Simulation summary

[GW (G0W0@r²SCAN)] Al3As2Sb in P6_3mc: theoretical band gap Eg = 1.5 eV
[DFT-HSE06] D019 Ti3Al, point defect Rh_{Al}, 1-in-6 replacement (remark: doubtful: it includes the strain energy of another functional's geometry): substitution energy E_sub = 0.6 eV
[BEEF-vdW] Ta6VC7 in R-3m: E_f = -0.6 eV atom⁻¹
[rVV10] Mg3RhAg2(101) slab in P4/mmm, 9.1 Å thin film: WF = 3.9 eV
[DFT-HSE06] Cs2SrSn2Se4 in C2/m, neutral Sn-on-Se antisite (7-fold site), 27-atom cell: displacement d_max of the most displaced host atom = 0.183 Å
[HSE03] NaCrSe2(11-20) slab in R3m, 7.4 Å thin film: theoretical band gap Eg = 0.9 eV
[PBEsol+DMFT] ZnMnAsO in P4mm, neutral point defect As_{i}, supercell of 32 atoms: largest paramagnetic-state d-shell local moment at long times = 4.658 μB, maximum equal-time d-shell moment = 4.693 μB
[DFT-r2SCAN] AlGa2PAs2 in C2/m: bulk modulus K = 87 GPa
[DFT-HSE06] Ra2ZnTeO6 in Fm-3m, neutral point defect Li_{i}, 30-atom cell, μi = μi(pure element) (remark: doubtful: it includes the strain energy of another functional's geometry): defect formation enthalpy ΔHf = 0.8 eV
[MACE-MPA-0 (machine-learned potential)] TlCl(001) slab in Fm-3m, 15.8 Å thin film: surface energy per unit area = 0.1 J/m^2
[DFT-r2SCAN] La2Au4Al3Si in P-4m2, point defect Pt_{Au} (site 1 of 3), 1-in-16 replacement: density of states N(E) averaged over approximately EF ± 0.4 eV = 0.470 states/eV per atom
[PBEsol+DMFT] Ni2SeTe2 in P-1: largest paramagnetic-state d-shell local moment at long times = 0.078 μB, maximum equal-time d-shell moment = 1.029 μB, quasiparticle mass enhancement = 1.215